Simulation summary

[DFT (r2SCAN)] monoclinic Pd5Tl3 (C2/c), neutral palladium vacancy defect, Pd-rich: E_f = 0.40 eV